Calculated properties

* tetragonal Pt5ZnAs in P4/mmm, crystal structure from r2SCAN: HSE06 specific Sharvin conductance, (001) plane 0.445 ×10¹⁵ S/m², specific Sharvin conductance, (100) plane 0.480 ×10¹⁵ S/m², specific Sharvin conductance, (110) plane 0.496 ×10¹⁵ S/m², specific Sharvin conductance, (101) plane 0.482 ×10¹⁵ S/m², specific Sharvin conductance, (111) plane 0.496 ×10¹⁵ S/m²
* hexagonal SrNi3Ge2 in P63/mmc, crystal structure from r2SCAN: r2SCAN specific Sharvin conductance, (0001) plane 0.138 ×10¹⁵ S/m², specific Sharvin conductance, (10-10) plane 0.718 ×10¹⁵ S/m², specific Sharvin conductance, (11-20) plane 0.698 ×10¹⁵ S/m², specific Sharvin conductance, (10-11) plane 0.699 ×10¹⁵ S/m²
* orthorhombic TiAs2 (titanium diarsenide) in Pnnm, r2SCAN cell and atomic positions, with b > a > c: r2SCAN specific Sharvin conductance, (111) plane 0.121 ×10¹⁵ S/m²
* orthorhombic Rb3Au7 in Cmmm, structure optimized with r2SCAN, axes chosen so that b > c > a: r2SCAN + spin-orbit coupling specific Sharvin conductance, (111) plane 0.203 ×10¹⁵ S/m²